First-principles data

At the PBE0-D3(BJ)//ωB97X-D3(BJ) level, the reactant complex of the gas-phase oxidative addition Rh(Me-amd)(CO)2 + SiH2Cl2 → Rh(Me-amd)(SiH2Cl)Cl(CO)2 (singlet; Me-amd: N,N'-dimethylacetamidinate) (remark: not checked against measurements) shows a relative enthalpy at 298 K (vs. separated reactants) of -27.0 kJ mol⁻¹. At the PBE0-D3(BJ)//ωB97X-D3(BJ) level, the reactant complex (RC) of the protolysis PtF<sub>6</sub>(g) + CH<sub>3</sub>CH<sub>2</sub>OH(g) → Pt(CH<sub>3</sub>CH<sub>2</sub>O)F<sub>5</sub>(g) + HF(g) (triplet state) (remark: not checked against measurements; strong spin-orbit coupling is left out) shows a relative enthalpy at 298 K (vs. separated reactants) of -151.8 kJ mol⁻¹. At the r2SCAN-D4//ωB97X-D3(BJ) level, the product-side complex of the gas-phase protolysis Ti(CH<sub>3</sub>CH(CH<sub>3</sub>)O)4 + HCl = Ti(CH<sub>3</sub>CH(CH<sub>3</sub>)O)3Cl + CH<sub>3</sub>CH(CH<sub>3</sub>)OH (singlet state) (remark: not checked against measurements) shows a relative enthalpy at 298 K (vs. separated reactants) of -78.8 kJ mol⁻¹. According to r2SCAN-D4//ωB97X-D3(BJ), the pre-reactive complex in the gas-phase reaction of Ti(CH<sub>3</sub>)Cl<sub>3</sub> with CH<sub>3</sub>CH(CH<sub>3</sub>)OH forming Ti(CH<sub>3</sub>CH(CH<sub>3</sub>)O)Cl<sub>3</sub> and CH<sub>4</sub> (singlet state) (remark: not checked against measurements) has a relative enthalpy at 298 K (vs. separated reactants) of -49.1 kJ mol⁻¹. At the PBE0-D3(BJ)//ωB97X-D3(BJ) level, the post-reactive complex for WF<sub>6</sub> + Ga(CH<sub>3</sub>)<sub>3</sub> → W(CH<sub>3</sub>)F<sub>5</sub> + Ga(CH<sub>3</sub>)<sub>2</sub>F (ligand exchange, gas phase) (singlet state) (remark: not checked against measurements) shows a relative enthalpy at 298 K (vs. separated reactants) of -59.2 kJ mol⁻¹. According to PBE0-D3(BJ)//ωB97X-D3(BJ), the reactant complex of the gas-phase silylation AlF3 + Si2Cl6 → Al(SiCl3)F2 + SiCl3F (singlet) (remark: not checked against measurements) has a relative enthalpy at 298 K (vs. separated reactants) of -49.7 kJ mol⁻¹. According to ωB97M-V//ωB97X-D3(BJ), the product complex of the gas-phase protolysis MnCp2 + CH3C(O)OH → Mn(CH3C(O)O)Cp + CpH (sextet) (remark: not checked against measurements; a ground state's spin is unsure) has a relative enthalpy at 298 K (vs. separated reactants) of -75.5 kJ mol⁻¹. According to ωB97M-V//ωB97X-D3(BJ), the reactant complex of the gas-phase protolysis TaI5 + CH3SH → Ta(CH3S)I4 + HI (singlet) (remark: not checked against measurements) has a relative enthalpy at 298 K (vs. separated reactants) of -71.5 kJ mol⁻¹. According to PW6B95-D3(BJ)//ωB97X-D3(BJ), an intermediate (IM) formed from TiCl<sub>4</sub> and GeH<sub>2</sub> en route to the insertion product Ti(GeH<sub>2</sub>Cl)Cl<sub>3</sub> in the gas phase (singlet, not on the pathway, new bonds present alongside those to be cleaved) (remark: not checked against measurements) has a relative enthalpy at 298 K (vs. separated reactants) of -107.1 kJ mol⁻¹. At the PBE0-D3(BJ)//ωB97X-D3(BJ) level, the reactant complex of the gas-phase protolysis ScCp2Cl + HCl → ScCpCl2 + CpH (singlet state) (remark: not checked against measurements) shows a relative enthalpy at 298 K (vs. separated reactants) of -44.5 kJ mol⁻¹. At the ωB97M-V//ωB97X-D3(BJ) level, the pre-reactive complex for gas-phase ligand exchange between Sc(CH<sub>3</sub>)<sub>2</sub>Cl and Al(CH<sub>3</sub>)<sub>3</sub> to form Sc(CH<sub>3</sub>)<sub>3</sub> and Al(CH<sub>3</sub>)<sub>2</sub>Cl (singlet state) (remark: not checked against measurements) shows a relative enthalpy at 298 K (vs. separated reactants) of -168.0 kJ mol⁻¹. At the r2SCAN-D4//ωB97X-D3(BJ) level, the product complex of the gas-phase ligand exchange Rh(hfac)(CO)2 + SiH2Cl2 → RhH(CO)2 + SiHCl2OC(CF3)(CHC(CF3)(O)) (singlet; hfac: hexafluoroacetylacetonate) (remark: not checked against measurements) shows a relative enthalpy at 298 K (vs. separated reactants) of 15.7 kJ mol⁻¹. According to PBE0-D3(BJ)//ωB97X-D3(BJ), the exit-channel complex of the gas-phase B(CH<sub>3</sub>)<sub>3</sub> + NH<sub>2</sub> → B(CH<sub>2</sub>)(CH<sub>3</sub>)<sub>2</sub> + NH<sub>3</sub> abstraction (2S+1 = 2) (remark: not checked against measurements) has a relative enthalpy at 298 K (vs. separated reactants) of -92.0 kJ mol⁻¹. According to ωB97M-V//ωB97X-D3(BJ), the pre-reactive complex in the gas-phase reaction of VCl<sub>4</sub> with HN(CH<sub>3</sub>)<sub>2</sub> forming V(N(CH<sub>3</sub>)<sub>2</sub>)Cl<sub>3</sub> and HCl (2S+1 = 2) (remark: not checked against measurements) has a relative enthalpy at 298 K (vs. separated reactants) of -86.1 kJ mol⁻¹. According to PBE0-D3(BJ)//ωB97X-D3(BJ), the pre-reactive complex for gas-phase ligand exchange between GaHF<sub>2</sub> and BH<sub>3</sub> to form GaH<sub>2</sub>F and BH<sub>2</sub>F (singlet state) (remark: not checked against measurements) has a relative enthalpy at 298 K (vs. separated reactants) of -117.4 kJ mol⁻¹. According to r2SCAN-D4//ωB97X-D3(BJ), the reactant complex of the gas-phase abstraction Ir(Me-amd)(CO)2 + CH3 → Ir(CH3NC(CH3)NCH2)(CO)2 + CH4 (doublet; Me-amd: N,N'-dimethylacetamidinate) (remark: not checked against measurements) has a relative enthalpy at 298 K (vs. separated reactants) of -6.0 kJ mol⁻¹. According to PBE0-D3(BJ)//ωB97X-D3(BJ), an intermediate in the gas-phase ligand-exchange reaction NbI<sub>5</sub> + Al(CH<sub>3</sub>)<sub>2</sub>Cl → NbClI<sub>4</sub> + Al(CH<sub>3</sub>)<sub>2</sub>I (singlet state, after bond formation but before bond cleavage) (remark: not checked against measurements) has a relative enthalpy at 298 K (vs. separated reactants) of -83.9 kJ mol⁻¹. According to PBE0-D3(BJ)//ωB97X-D3(BJ), an intermediate in the gas-phase ligand-exchange reaction CuI + TiCl<sub>4</sub> → CuCl + TiCl<sub>3</sub>I (singlet state, after bond formation but before bond cleavage) (remark: not checked against measurements) has a relative enthalpy at 298 K (vs. separated reactants) of -54.7 kJ mol⁻¹. At the ωB97M-V//ωB97X-D3(BJ) level, the gas-phase WO2Cl2···AlH(CH3)2 adduct formed prior to ligand exchange to WH(O)2Cl and Al(CH3)2Cl (singlet) (remark: not checked against measurements) shows a relative enthalpy at 298 K (vs. separated reactants) of -145.8 kJ mol⁻¹. At the PW6B95-D3(BJ)//ωB97X-D3(BJ) level, the reactant complex of the gas-phase protolysis ZrF4 + (CH3)3CNH2 → Zr((CH3)3CNH)F3 + HF (singlet) (remark: not checked against measurements) shows a relative enthalpy at 298 K (vs. separated reactants) of -102.2 kJ mol⁻¹. According to PW6B95-D3(BJ)//ωB97X-D3(BJ), the reactant complex of the gas-phase abstraction Rh(EtCp)(chd) + OH → Rh(cyclo[C(CHCH3)CHCHCHCH])(chd) + H2O (doublet; chd: 1,3-cyclohexadiene) (remark: not checked against measurements) has a relative enthalpy at 298 K (vs. separated reactants) of -144.4 kJ mol⁻¹. According to ωB97M-V//ωB97X-D3(BJ), the reactant complex of the gas-phase protolysis Ru(OH)Cl3 + H2O → Ru(OH)2Cl2 + HCl (singlet) (remark: not checked against measurements) has a relative enthalpy at 298 K (vs. separated reactants) of -89.0 kJ mol⁻¹. At the PBE0-D3(BJ)//ωB97X-D3(BJ) level, the reactant complex of the gas-phase protolysis Mo(NH2)2F4 + NH3 → Mo(NH2)3F3 + HF (singlet) (remark: not checked against measurements) shows a relative enthalpy at 298 K (vs. separated reactants) of -58.6 kJ mol⁻¹. At the PBE0-D3(BJ)//ωB97X-D3(BJ) level, the pre-reactive complex for gas-phase ligand exchange between Hf(CH<sub>3</sub>)<sub>3</sub>Cl and Al(CH<sub>3</sub>)<sub>3</sub> to form Hf(CH<sub>3</sub>)<sub>4</sub> and Al(CH<sub>3</sub>)<sub>2</sub>Cl (singlet state) (remark: not checked against measurements) shows a relative enthalpy at 298 K (vs. separated reactants) of -72.5 kJ mol⁻¹. At the PW6B95-D3(BJ)//ωB97X-D3(BJ) level, the reactant complex (RC) of the protolysis Ta(NH<sub>2</sub>)F<sub>4</sub>(g) + NH<sub>3</sub>(g) → Ta(NH<sub>2</sub>)<sub>2</sub>F<sub>3</sub>(g) + HF(g) (singlet state) (remark: not checked against measurements) shows a relative enthalpy at 298 K (vs. separated reactants) of -96.2 kJ mol⁻¹. According to ωB97M-V//ωB97X-D3(BJ), the reactant complex of the gas-phase ligand exchange Ir(Me-amd)(CO)2 + Zn(C2H5)2 → Ir(C2H5)(CO)2 + Zn(Me-amd)(C2H5) (singlet; Me-amd: N,N'-dimethylacetamidinate) (remark: not checked against measurements) has a relative enthalpy at 298 K (vs. separated reactants) of -45.5 kJ mol⁻¹. According to ωB97M-V//ωB97X-D3(BJ), the reactant complex of the gas-phase abstraction Ir(Me-amd)(CO)2 + NH2 → Ir(CH3NC(CH2)NCH3)(CO)2 + NH3 (doublet; Me-amd: N,N'-dimethylacetamidinate) (remark: not checked against measurements) has a relative enthalpy at 298 K (vs. separated reactants) of -18.6 kJ mol⁻¹. At the r2SCAN-D4//ωB97X-D3(BJ) level, the reactant complex of the gas-phase reaction Ru(C2H5)Cp(CO)2 + C6H5OH → Ru(OC6H5)Cp(CO)2 + C2H6 (singlet; second reactant: a molecular model of a phenolic hydroxyl; surface modeled: an oxidised carbon mask, or a resist) (remark: not checked against measurements) shows a relative enthalpy at 298 K (vs. separated reactants) of -22.4 kJ mol⁻¹. At the PBE0-D3(BJ)//ωB97X-D3(BJ) level, the reactant complex of the gas-phase reaction HfCp2Cl2 + Si(NH2)4 → Hf(NH2)Cp2Cl + SiCl(NH2)3 (singlet; second reactant: a molecular model of an amino group; surface modeled: silicon nitride) (remark: not checked against measurements) shows a relative enthalpy at 298 K (vs. separated reactants) of -29.1 kJ mol⁻¹. At the r2SCAN-D4//ωB97X-D3(BJ) level, the reactant complex of the gas-phase reaction Hf(CH3)2Cp2 + Si(OH)3(Si(OH)3) → Hf(Si(OH)3)(CH3)Cp2 + Si(OH)3(CH3) (singlet; second reactant: a molecular model of an oxygen vacancy, which is an Si-Si bond; surface modeled: silica) (remark: not checked against measurements) shows a relative enthalpy at 298 K (vs. separated reactants) of -27.6 kJ mol⁻¹. According to ωB97M-V//ωB97X-D3(BJ), the product complex of the gas-phase ligand exchange Ni(tmeda)Cl2 + Al(C2H5)3 → Ni(tmeda)(C2H5)Cl + Al(C2H5)2Cl (triplet; tmeda: tetramethylethylenediamine) (remark: not checked against measurements) has a relative enthalpy at 298 K (vs. separated reactants) of -113.7 kJ mol⁻¹. According to r2SCAN-D4//ωB97X-D3(BJ), the product complex of the gas-phase protolysis Al(CH3CH(CH3)O)(CH3)2 + CH3CH2OH → Al(CH3CH2O)(CH3)2 + CH3CH(CH3)OH (singlet state) (remark: not checked against measurements) has a relative enthalpy at 298 K (vs. separated reactants) of -91.2 kJ mol⁻¹.